DFT (r2SCAN) predicts that Ar trapped at a vacancy of Ni in Ni2Si in Pnma (the lowest of the inequivalent Ni sites, Ar next to 10 Ni and 6 Si) (remark: rough, from a coarse k-mesh) has a relaxation volume of 15.0 Å^3. hybrid DFT (HSE06) predicts that a Sr–Sr defect pair (Sr_Hf–Sr_Hf) in ferroelectric orthorhombic HfO2 (charge -1, spin 1/2, about C1 symmetry, nucleus: O with 1 O at 2.06 Å, 2 Hf at 2.09 to 2.10 Å and 1 Sr at 2.33 Å, with the most spin) (remark: the electron may be partly the host's own) has an atomic p spin population ρp (PAW sphere) of 0.519 electrons. hybrid DFT (HSE06) predicts that an O vacancy near the o-HfO2(100)/a-SiO2 interface (4.5 Å into the orthorhombic HfO2 from interface 2, at a site bonded to 3 Hf) (remark: one site in one model; a metastable level; this method missed its lab check) has an ε(0/-1) above the valence band of orthorhombic-phase HfO2 of 5.34 eV, a (0/-1) transition level below the conduction band minimum of orthorhombic HfO2 of 0.69 eV, a Fermi level above the amorphous SiO2 VBM at which charge states 0 and -1 have equal formation energy of 5.74 eV, a trap depth below the conduction band of amorphous SiO2, 0/-1 transition of 1.73 eV, an ε(-1/-2) above the valence band of orthorhombic-phase HfO2 of 5.33 eV and a (-1/-2) transition level below the conduction band minimum of orthorhombic HfO2 of 0.70 eV. DFT (r2SCAN) gives bulk diffusion of Hf in fcc Ir (remark: this method missed its lab check) an Ea (diffusion, incl. any defect formation) of 4.18 eV. DFT-PBEsol gives Cu on the Si site at the coincidence interface between tetragonal WSi2(110) and Ti-terminated TiN(111) (one solute atom per 0.71 nm², matched at 4:9 surface cells, rotated by 0.2°, TiN strained by 1.2% and 0.4%) (remark: not checked against measurements; an idealized interface, with no sites tried inside the TiN) an E_seg,min (from a substitutional site in bulk WSi2, negative if bound) of 0.00 eV. r²SCAN ΔSCF on r²SCAN+rVV10 geometries gives a C atom (in C6H16NSi; bonded to H, N and 2 C; one of 2 alike) of reacted SiH3(NiPr2) (split into C6H16ClNSi (with Cl from the slab, with no bond to the surface) and H (on Ge)) on Cl:Si0.5Ge0.5(100)-(2×1) with both atoms of every dimer singly Cl-terminated (coverage 0.82 per nm²) (remark: its lab check passed, but had no case like this; one random arrangement of the alloy; other products may be lower) a C 1s binding energy (referenced to the vacuum level of the adsorbate-free surface, calibrated to one measured line) of 290.97 eV. DFT (r2SCAN) gives B-for-Si substitutional defect at the coincidence heterointerface between C54 TiSi2(001) and N-terminated TiN(111) (substituting for Si 1.0 Å from the interface plane, one solute atom per 1.38 nm², matched at 7:19 surface cells, rotated by 4.2°, TiN strained by -3.1% and -3.6%, with a the shortest axis and c the longest) (remark: not checked against measurements; an idealized interface, with no sites tried inside the TiN) a segregation energy relative to a substitutional site in bulk TiSi2 (negative = favorable segregation) of -1.58 eV. PBEsol on r²SCAN+rVV10 geometries gives an unsupported 6-cation-layer Hf0.5Zr0.5O2 (-111) slab cleaved from the monoclinic P21/c phase (Hf and Zr in alternate planes, bare, doped with 1 N for O and 1 F for O per 44 Å² cell, dopants in the second cation layer) (remark: the same calculation in r2SCAN+rVV10 missed its lab check) an energy of segregation from the center of the slab (negative if exothermic) of -0.131 eV per N. transition-state theory on rev-vdW-DF2 with r²SCAN+rVV10's prefactor gives a single Ir adatom on monolayer MoS2 under 1.5% of biaxial tension (remark: the same calculation in r2SCAN+rVV10 missed its lab check on barriers) an adatom hop rate per path along the easy diffusion direction at 25 °C of 0.00022 s⁻¹, an adatom hop rate per path along the easy diffusion direction at 100 °C of 0.39 s⁻¹, an adatom hop rate per path along the easy diffusion direction at 250 °C of 2000 s⁻¹ and an adatom hop rate per path along the easy diffusion direction at 400 °C of 230000 s⁻¹. r²SCAN+rVV10 predicts that the reaction Si-O + H2 → Si-H + H-O of one molecule with one Si-O bond in amorphous Si40O70 (SiOₓ, x = 1.75) (at one 1.65 Å bond picked for a low transition state, with the attacked Si bonded to 2 O and 2 Si, and the leaving O to 2 Si at an angle of 146° to the bond, at the transition state) (remark: the glass is a bond-switching model) has an imaginary frequency (rest of the glass fixed) of 969 cm⁻¹, a Si···O separation of the attacked centre and the leaving atom of 1.87 Å, a distance from the molecule-derived attacking H to the attacked Si site of 1.73 Å, a distance of the transferred hydrogen from the incoming molecule's attacking hydrogen of 1.19 Å and an O···H distance (leaving atom to transferred atom) of 1.10 Å. ωB97X-D3(BJ) predicts that gaseous WOCl4(py) (name: tetrachlorooxo(pyridine)tungsten) has a Cl–W–O valence angle of 98 degrees and a N–W–O valence angle of 180 degrees. LAK on r²SCAN geometries gives an O atom (neighbours Zn at 2.07 Å (which has 4 O), Zn at 2.12 Å (4 O), In at 2.16 Å (5 O), In at 2.20 Å (5 O); 3.0 Å from the defect) at an O vacancy holding one H (charge +1; as H on metal; the missing O was bonded to 1 In and 3 Zn; nearest metals Zn at 1.9 Å, Zn at 2.0 Å, In at 2.3 Å, Zn at 2.6 Å and Zn at 3.4 Å) in amorphous In-Zn oxide (In:Zn = 1:2) (remark: such values missed their lab check; a learned potential made the glass) a ¹⁷O quadrupole coupling C_Q (eQV_zz/h) of -3.00 MHz and an EFG tensor asymmetry of 0.32. PBE0-D3(BJ)/SMD//B3LYP-D4 gives neutral aqueous hydrolysis of SiF3–OSiH3 (a cluster mimicking SiO2) at the Si–O bond (no further explicit waters, etchant at 1 mol/L, associative path) (remark: this method missed its lab check) a Gibbs free energy change from the separated reactants to the product complex at 25 °C of 17.8 kJ mol⁻¹. r²SCAN ΔSCF on HSE06 geometries predicts that an O atom (bonded to 2 Ga at 1.89 to 1.99 Å, 1 Al at 1.93 Å and 1 Zn at 2.16 Å; 3.0 Å from the defect's centre; 0.9 Å into the amorphous InGaZn4O7 from the interface) at an O vacancy with added F (charge +1; 0.3 Å into the amorphous Al2O3 from the interface) in a stack of amorphous Al2O3 on amorphous InGaZn4O7 (remark: atoms' shifts narrowly missed their lab check; one small model of the interface) has an O 1s binding energy shift relative to the average inside the defect-free amorphous InGaZn4O7 of 1.90 eV. DFT (r2SCAN) gives an In atom (bonded to 6 O; 3.56 Å from the defect) at an O vacancy holding two H (charge +2; as one H on metal and a hydroxyl; the missing O was bonded to 2 In and 2 Zn; nearest metals Zn at 1.9 Å, In at 2.1 Å, Zn at 2.6 Å, In at 3.0 Å and In at 3.6 Å) in indium zinc oxide (amorphous, 1 In per 1 Zn) (remark: not checked against measurements; a learned potential made the glass; without the cell's charged background, about 0.2 eV higher per unit of positive charge; with the core hole its sign may differ) an In 1s binding energy shift in the initial-state approximation, relative to the In mean in the pristine film of 0.00 eV and a change in the atom's initial-state In 1s binding energy on introducing the defect of 0.01 eV. r²SCAN on r²SCAN+rVV10 geometries predicts that γ-InSe (R3m) with N on 2% of the Se sites (3.4×10²⁰ cm⁻³) (bulk layered crystal, periodic array of neutral dopants, site beside 3 In (in its layer's lower half, along z), at the undoped r2SCAN+rVV10 lattice, site symmetry 3m, no spin-orbit coupling) (remark: not checked against measurements; another form is close in energy, and other methods may prefer it; its carriers are neither clearly free nor bound) has a total magnetic moment per dopant of 0.97 Bohr magnetons, a N local moment of 0.38 Bohr magnetons and a magnetic moment on the neighbours of N of -0.01 Bohr magnetons. DFT (r2SCAN) gives an O atom (bonded to 1 In and 3 Zn; 2.95 Å from the defect) at an O vacancy holding two H (charge 0; as two H on metals; the missing O was bonded to 4 In; nearest metals In at 2.2 Å, In at 2.3 Å, In at 2.4 Å, In at 2.8 Å and Zn at 3.0 Å) in amorphous In-Ga-Zn-O (In:Ga:Zn = 2:1:3) (remark: not checked against measurements; a learned potential made the glass; with the core hole its sign may differ) an O 1s binding energy shift in the initial-state approximation, relative to the O mean in the pristine film of 0.04 eV and a change in the atom's initial-state O 1s binding energy on introducing the defect of 0.09 eV. PBE0-D3(BJ) on r²SCAN+rVV10 geometries gives the reaction Si-O + NH3 → Si-NH2 + H-O of one molecule with one Si-O bond in boron-doped amorphous silica (4 B per 15 Si, Si30B8O72 supercell) (at one 1.63 Å bond picked for a low transition state and for a low product, with the attacked Si bonded to 4 O, and the leaving O to 1 B and 1 Si at an angle of 137° to the bond) (remark: the glass is a bond-switching model) a theoretical zone-centre energy gap of the cell prior to the molecule's arrival of 8.28 eV, a theoretical Eg(Γ) of the cell in the reactant complex of 7.81 eV, a theoretical Eg (Γ point, TS) of 6.97 eV and a theoretical cell bandgap at the Γ point after the reaction of 7.66 eV. (RPA+rSE)@PBEsol//r²SCAN+rVV10 predicts that the reaction O(surface) + H2S(g) → S(surface) + H2O(g) on initially bare bixbyite Y2O3(111), after replacing 1.5 O per nm² by S (1.94 nm² cell) (remark: not checked against measurements; rSE may overbind here) has a mean energy of reaction for building up this coverage from zero of 0.00 eV. transition-state theory with Eckart tunneling on r²SCAN-D4//ωB97X-D3(BJ) (ωB97X-V for some structures) predicts that the gas-phase reaction MoOCl4 + Si(OCH3)(OSiH3)3 → Mo(OSi(OSiH3)3)(CH3O)Cl4 (second reactant: a molecular model of a methoxy group; surface modeled: silica) (remark: not checked against measurements) has a log10 k_HPL at 100 °C (k in cm³/molecule/s) of -24.0, a log10 k_HPL at 200 °C (k in cm³/molecule/s) of -22.6, a log10 k_HPL at 300 °C (k in cm³/molecule/s) of -21.7 and a log10 k_HPL at 400 °C (k in cm³/molecule/s) of -21.0. PBEsol on r²SCAN+rVV10 geometries predicts that a shorted capacitor of polar (Pca21) Hf0.5Zr0.5O2 (001) between Mo(110) electrodes (8 cation planes thick, ordered alloy, at -2% biaxial strain, bcc Mo strained to fit the film, abrupt single-domain model, polarization counted from cubic fluorite) (remark: the same calculation in r2SCAN+rVV10 missed its lab check; includes any change in the interface's bonding) has a Φn(P away from electrode) − Φn(P toward electrode) of -0.24 eV. transition-state theory on RPBE//r²SCAN+rVV10 gives the etch step (*O)3Si(NH2) + HF(g) + H2O(g) → (*O)3SiF + H2O(g) + NH3(g) (HF replacing NH2, with H2O as the proton's relay) on α-cristobalite SiO2(101) with 4.9 NH2 per nm² (1.63 nm² cell) (remark: r2SCAN+rVV10 missed its lab check on barriers; the surface is metastable, as it has a lower form; this method's largest rise lies between other states) a log10 of the rate constant in s⁻¹ for passage from the adsorbed state through the TS at 25 °C of -1.6, a log10 of the rate constant in s⁻¹ for passage from the adsorbed state through the TS at 250 °C of 4.2 and a log10 of the rate constant in s⁻¹ for passage from the adsorbed state through the TS at 600 °C of 7.2. ωB97X-D3(BJ) gives the protolytic elimination of HBr from TaBr3I2 + HI to form TaBr2I3 in the gas phase a reacting Ta-Br bond length in reactant 1 of 2.42 Å, a Mayer bond order in reactant 1 of the Ta–Br bond involved in the reaction of 1.21, a first reactant's Hirshfeld charge on tantalum of 0.42 e, a separation between the H and I atoms of the second reactant's reacting bond of 1.61 Å and a Mayer bond order of the reacting H-I bond in the second reactant of 0.99. DD-r²SCAN predicts that a Bi–Si defect pair (Bi_Si–Si_i) in Si-I (net spin 1 μB at charge +2 and 0 μB at charge +1, in a metastable form at charge +2) (remark: one charge is never the lowest (negative U); the pair isn't bound at some charges) has a configuration-coordinate difference ΔQ between the q = +2 and q = +1 equilibrium geometries of 7.64 amu^½ Å and a maximum ionic displacement between the +2 and +1 charge states of 1.17 Å.